{"formula": "clean copper (111) surface", "case": "reaction [C6H6N]* + Hf(MeCp)2Me(OMe) → Me* + [C6H6N]Hf(MeCp)2(OMe) (Hf(MeCp)2Me(OMe) = methoxo(methyl)bis(methylcyclopentadienyl)hafnium) at a full inhibitor layer of aniline (bound by aniline → C6H6N* + ½ H2; 5.4 per nm²), lateral cell area: 1.48 nm²", "xc": "r²SCAN+rVV10", "remark": "not checked against measurements; a surface atom is drawn up, over an unknown barrier; an inhibitor lifts off the surface, over an unknown barrier; from a constrained structure, not a true saddle; its electronic state is in doubt", "transition-state energy (relative to the separated reactants) [eV]": 2.47, "activation barrier (from the adsorbed state) [eV]": 3.07}
{"formula": "one N atom replacing one O atom in amorphous In-Ga-Zn oxide (In:Ga:Zn atomic ratio 1:1:2)", "case": "O site with Ga–O = 1.83 Å and Zn–O = 1.95, 1.97, 2.05 Å before defect formation, EF = E_CBM, chemical potentials from ½N2 and ½O2", "xc": "HISS", "remark": "a learned potential made the glass; not checked against measurements, and a related check on crystals missed; one site in one model", "formation energy (charge +1) [eV]": 7.29, "formation energy (charge -1) [eV]": 3.54}